[r2SCAN meta-GGA] film of Sc on Ge (110): interface energy E_int = -3.04 J/m^2
[r2SCAN meta-GGA] film of Ni₂Ge on SiGe (110): interface energy E_int = 0.503 J/m^2
[r2SCAN meta-GGA] Tb on InP(001): interface energy E_int = -3.36 J/m^2
[r2SCAN meta-GGA] film of Yb on GaAs (100): interface energy E_int = -2.67 J/m^2
[r2SCAN meta-GGA] film of ZrGe₂ on CdS (0001̄): interface energy E_int = -1.04 J/m^2
[r2SCAN meta-GGA] film of Sc on AlP (110): interface energy E_int = -1.42 J/m^2
[r2SCAN meta-GGA] film of CaSi on CdTe (001): interface energy E_int = -0.738 J/m^2
[r2SCAN meta-GGA] RhSi on CdTe(110): interface energy E_int = 1.36 J/m^2
[r2SCAN meta-GGA] HfB2 on CdS(0001): interface energy E_int = 0.0213 J/m^2
[r2SCAN meta-GGA] Ru2Si on AlSb(110): interface energy E_int = 0.851 J/m^2
[r2SCAN meta-GGA] CoSi on InGaAs2(001): interface energy E_int = 1.97 J/m^2
[r2SCAN meta-GGA] film of Ba on BAs (001): interface energy E_int = -2.62 J/m^2
[r2SCAN meta-GGA] film of Sr on GaAs (110): interface energy E_int = -2.38 J/m^2
[r2SCAN meta-GGA] film of Ca₅Ge₃ on SiGe (110): interface energy E_int = 0.344 J/m^2
[r2SCAN meta-GGA] film of Cu on CdTe (110): interface energy E_int = 1.05 J/m^2
[r2SCAN meta-GGA] film of Er₃Si₅ on InGaP₂ (001): interface energy E_int = -0.158 J/m^2
[r2SCAN meta-GGA] Er3Si5 on AlGaAs2(110): interface energy E_int = -0.00480 J/m^2
[r2SCAN meta-GGA] LaGe on Ge(001): interface energy E_int = 0.294 J/m^2
[r2SCAN meta-GGA] film of YSb on Ga₂AsSb (110): interface energy E_int = 0.375 J/m^2
[r2SCAN meta-GGA] Mo on Ge(001): interface energy E_int = 1.32 J/m^2
[r2SCAN meta-GGA] Cr on InGaP2(001): interface energy E_int = 1.06 J/m^2
[r2SCAN meta-GGA] film of CoAl on AlSb (001): interface energy E_int = 1.07 J/m^2
[r2SCAN meta-GGA] film of W on In₂AsP (001): interface energy E_int = 1.43 J/m^2
[r2SCAN meta-GGA] film of Pd₂Si on InAs (110): interface energy E_int = 0.724 J/m^2